First-principles data

At the r²SCAN on PBEsol geometries level, randomly placed Cl atoms on Ni sites in Al3Ni2 (P-3m1) (6.0 per 100 lattice sites, or 15% of the Ni sites) (remark: the lattice partly rebuilt itself on relaxing) shows an approximate Al share of the projected DOS at the Fermi level of 19 %, an approximate Ni share of the projected DOS at the Fermi level of 79 % and an approximate Cl share of the projected DOS at the Fermi level of 3 %.

At the GGA-PBEsol level, Co20Si80 (amorphous) (melt-quenched, begun with parallel moments) (remark: not fully relaxed; a learned potential made the glass) shows an approximate Co contribution to the projected density of states at the Fermi level of 61 % and an approximate Si contribution to the projected density of states at the Fermi level of 39 %.

According to r²SCAN on PBEsol geometries, randomly placed Ru atoms on Mo sites in Mo (molybdenum) (Im-3m) (6.0 per 100 lattice sites) has an approximate Mo share of the projected DOS at the Fermi level of 87 % and an approximate Ru share of the projected DOS at the Fermi level of 13 %.